Simulation summary

Formula; Space group; Case; Method; Remark; Result
LaRhSn2; Cmcm; (001) surface, 9.2 Å film; rev-vdW-DF2; -; work function 4.16 eV
CaAuAs; P31m; Si replacing As (next to 3 Au and 6 Ca), 1 in 9; HSE; -; calculated gap between filled and empty levels 0.000 eV
Ca2MnIr4P3; P-4m2; -; DFT-LDA; not the ground state; "density of states within about 0.4 eV of the Fermi level 0.568 states/eV per atom; spin polarisation near the Fermi level -2.37 %; largest spin moment on one atom 2.557 μB"
Sn3P2Se6; P-3; -; r²SCAN; -; formation energy -0.20 eV/atom
Sr3Ir4Ga4; I-42m; Si replacing Ga, 1 in 12; GGA-PBEsol; -; density of states within about 0.4 eV of the Fermi level 0.548 states/eV per atom
YCu3P2; P-3m1; (11-20) slab, 7.9 Å film; DFT-LDA; -; density of states within about 0.2 eV of the Fermi level 0.120 states/eV per atom
Y2Pt6P; R-3m; (0001) slab, 5.7 Å film; N12; doubtful; density of states within about 0.2 eV of the Fermi level 0.334 states/eV per atom
Zr2GaN; R3m; (11-20) slab, 8.1 Å film; DFT-LDA; doubtful: it includes the strain energy of another functional's geometry; surface energy 2.07 J/m2
Ba2ScPbO6; Fm-3m; neutral antisite Sc on the Ba sublattice, 30-atom cell; HSEsol; -; density of states within about 0.4 eV of the Fermi level 0.544 states/eV per atom
Ba6Mg7; R-3m; -; GGA-PBEsol; -; density of states within about 0.4 eV of the Fermi level 1.050 states/eV per atom
PtPdTe3S; -; sheet; HSE12s; doubtful; work function 4.31 eV
SrOs2O6; P-31m; -; SevenNet-l3i5 (machine-learned potential); -; "shear modulus (Hill average) 29.06 GPa; Young's modulus (Hill average) 77.96 GPa; elastic constant C11 175.1 GPa; elastic constant C12 109.6 GPa; elastic constant C13 46.55 GPa; elastic constant C33 79.56 GPa"
alpha-tungsten monocarbide; -; Sc replacing W, 1 in 18; r²SCAN; -; "lattice constant a 2.926 Å; lattice constant c 2.836 Å; mean distance from the doped site to its 6 nearest neighbours 2.279 Å; change in volume per atom 0.925 %"
Mg6PtGa2; P-62m; (10-10) slab, 20.1 Å film; GGA-PBEsol; -; work function 3.93 eV
dithallium carbonate; C2/m; (001) slab, 19.2 Å film; DFT-LDA; doubtful: it includes the strain energy of another functional's geometry; surface energy 0.18 J/m2
AgGaTe2; R3m; (11-20) surface, 4.4 Å film; HISS+SOC; doubtful: it includes the strain energy of another functional's geometry; surface energy 0.10 J/m2
AlNbO4; P2/c; -; HSE; -; "calculated widest gap near the Fermi level 4.753 eV; calculated gap between filled and empty levels 4.753 eV"
Bi2SeO6; Ccce; (110) slab, 5.3 Å film; HSE; -; ionization potential 7.15 eV
Mg4CdZnO6; C2/m; neutral antisite Cd on the Zn sublattice, 48-atom cell, from the pure elements; GGA-PBEsol; -; formation energy 0.77 eV
PdCuBr6; C2/m; -; rev-vdW-DF2; -; calculated band gap 0.00 eV
RuIr; I41/amd; (110) slab, 5.4 Å film; GGA-PBEsol; -; work function 4.88 eV
Cd4SnSe5; I4/mmm; -; r2SCAN+rVV10; -; volume 23.4 Å³/atom
BaPt2As2; I4/mmm; -; r²SCAN; -; density of states within about 0.2 eV of the Fermi level 0.475 states/eV per atom
Sb2Se3; P21/c; -; rVV10; -; hole mass (harmonic mean over directions) 0.498 m_e
BeZnS2; -; (010)-oriented slab, about 7 Å thick ({110} on the underlying cubic axes); HSEsol; -; calculated smallest direct gap 4.420 eV
BeZnTe2; Cm; (010) slab, 8.2 Å film; HSE; -; ionization potential 5.78 eV
MgLaNiAl; Cmc21; -; HISS+SOC; -; calculated band gap 0.00 eV
Ca2ZnGa6; C2/m; -; r²SCAN; -; formation energy -0.35 eV/atom
V3C2; R-3c; (0001) slab, 4.6 Å film; HSE; -; calculated band gap 0.00 eV
chalcopyrite silver thioaluminate; -; -; SevenNet-l3i5+D3(BJ) (machine-learned potential); -; "elastic constant C44 11.98 GPa; Poisson's ratio (Hill average) 0.410; longitudinal speed of sound in a polycrystal 4.782 km/s; transverse speed of sound in a polycrystal 1.869 km/s; elastic Debye temperature 228.9 K"
Ca2TeCl2; P-3m1; (11-20) slab, 9.0 Å film; vdW-DF3-opt2; -; calculated smallest direct gap 2.398 eV
PtPd3In4; R-3m; neutral Pd vacancy (8-fold site), 32-atom cell, from the pure elements; r²SCAN; -; formation energy 1.04 eV